First-principles data

Compound, System, Method, Average QTAIM atomic charge of Be [e]
tetragonal (P42/nmc) ZrO2 with Be on 3.12% of the cation sites and compensating vacancies on 1.56% of the O sites, "clamped to the polar phase's (111) plane at 0% biaxial strain, in its own lowest orientation, one quasi-random Zr31BeO63 cell", r2SCAN+rVV10, 1.76